DFT results

Calculations on the (1 0 0) face of MgCe₂Cu₂ [P4/mbm, tetragonal] (3.9 Å thick layer) with rev-vdW-DF2 yield a density of states within about 0.2 eV of the Fermi level of 3.358 states/eV per atom, a spin polarisation near the Fermi level of 66.61 % and a largest spin moment on one atom of 1.012 μB. Calculations on the (1 1 0) face of Zr₄Ag [I4/m, tetragonal] (15.1 Å thick layer) with GGA-PBEsol yield a density of states within about 0.2 eV of the Fermi level of 1.294 states/eV per atom. With HSE, we obtain for the (1 0 0) face of Ba₆CaMg [I4/mmm, tetragonal] (12.7 Å thick layer) a density of states within about 0.2 eV of the Fermi level of 1.128 states/eV per atom. Calculations on a 2D sheet of TaSnSSe₃ [Pm, monoclinic] (2 monolayers) with r²SCAN+rVV10 yield a density of states within about 0.2 eV of the Fermi level of 0.390 states/eV per atom. With HSE12, we obtain for HfCuZn [P6̄2m, hexagonal] a density of states within about 0.2 eV of the Fermi level of 0.392 states/eV per atom. With vdW-DF2, we obtain for the (1 0 0) face of TaNb₃C₂ [Pmn2₁, orthorhombic] (9.2 Å thick layer) a density of states within about 0.2 eV of the Fermi level of 0.633 states/eV per atom. With GGA-PBEsol, we obtain for the (0 0 1) face of NaCl-type YS (16.4 Å thick layer) a density of states within about 0.2 eV of the Fermi level of 0.396 states/eV per atom. With LDA, we obtain for the (010) surface of PdNiSn4 [P21/c] (10.4 Å film) a density of states within about 0.2 eV of the Fermi level of 0.392 states/eV per atom. With BEEF-vdW, we obtain for the (1 0 0) face of Hf₂MoZn₂ [Cmmm, orthorhombic] (7.3 Å thick layer) (remark: doubtful) a density of states within about 0.2 eV of the Fermi level of 1.119 states/eV per atom. Calculations on the (101̄1) face of CaMg₃ [P6₃/mmc, hexagonal] (3.9 Å thick layer) with r²SCAN (remark: doubtful) yield a density of states within about 0.2 eV of the Fermi level of 0.690 states/eV per atom. Calculations on the (010) surface of WAlO4 [Cmmm] (6.6 Å film) with HSE yield a density of states within about 0.2 eV of the Fermi level of 0.220 states/eV per atom. With GGA-PBEsol, we obtain for the (0 1 0) face of FeRhS₄ [P2₁/c, monoclinic] (11.0 Å thick layer) a density of states within about 0.2 eV of the Fermi level of 0.425 states/eV per atom, a spin polarisation near the Fermi level of 5.39 % and a largest spin moment on one atom of 0.462 μB. With r²SCAN+SOC, we obtain for the (1 0 0) face of Ti₃InN [C2/m, monoclinic] (17.7 Å thick layer) a density of states within about 0.2 eV of the Fermi level of 0.751 states/eV per atom. Calculations on the (0 1 0) face of Ru₂PtAl₃ [Cmmm, orthorhombic] (12.6 Å thick layer) with r²SCAN yield a density of states within about 0.2 eV of the Fermi level of 0.338 states/eV per atom. Calculations on the (1 1 0) face of CaLa₂Zn [P4mm, tetragonal] (5.2 Å thick layer) with rev-vdW-DF2 yield a density of states within about 0.2 eV of the Fermi level of 1.361 states/eV per atom. With TM, we obtain for the (101̄1) face of Mo₆Ni₇ [R3̄m, rhombohedral] (12.1 Å thick layer) a density of states within about 0.2 eV of the Fermi level of 1.284 states/eV per atom.